crystal, symmetry, method, calculated smallest valence-to-conduction band gap at the same k-point [eV]
monoclinic Pb4SSe2Te, "P2/m, monoclinic", HSE06, 0.658
Sc6WO12, R-3, r2SCAN+D3(BJ), 3.776